DFT results

When Li2TaNbO6 (C2, no. 5) (uniaxially strained by -1% along [001]) is calculated with GGA-PBEsol, the electron band mass is 1.54 m₀. We ran GGA-PBE on Rh2S3 (R-3c, no. 167) (remark: without LO-TO splitting) and found that its maximum zone-center phonon frequency (no LO-TO splitting) is 409 cm^-1.